First-principles data

Crystal & Symmetry & System & Theory & Remark & Enthalpy with the P4/mmm phase taken as zero [meV atom⁻¹] \\
\hline
Pb₂HfNbO₆ & P4mm & under 9 GPa pressure & revPBE & doubtful: it includes the strain energy of another functional's geometry & 5.70 \\
Pb2ZrTiO6 & Fm-3m & at 2.5 GPa & PET-OMat-S (machine-learned potential) & - & -17.72 \\
Ba$_2$ZrSnO$_6$ & P4/mmm & pressure 8 GPa, input symmetry Amm2 (No. 38) & MACE-MPA-0 (machine-learned potential) & - & 0.000 \\
Mg$_2$ZrTiO$_6$ & P4/mmm & 5 GPa, Cmmm starting geometry & PBEsol & - & 0.000 \\